Simulation summary

S<sub>2</sub>Se<sub>4</sub>Sn<sub>3</sub>, nanosheet; PBEsol; CBM effective mass 0.33 m_0